First-principles data

| Compound | Symmetry | Method | Remark | Formation energy [eV/atom] |
|---|---|---|---|---|
| tetragonal Cu2Nb | I4/mmm | rSCAN | doubtful: it includes the strain energy of another functional's geometry | 0.07 |
| Sr2AlIn3 | Cm | optB88-vdW | doubtful: it includes the strain energy of another functional's geometry | -0.51 |